DFT results

When an In atom (bonded to 6 O at 2.06 to 2.37 Å) in amorphous oxide with a metal composition of In:Ga:Zn = 10:1:1 (defect-free, quenched sample 5) is calculated with HSE06 on r2SCAN geometries (remark: such values missed their lab check, which had only other elements; a learned potential made the glass), the quadrupole coupling C_Q of ¹¹⁵In is 374 MHz.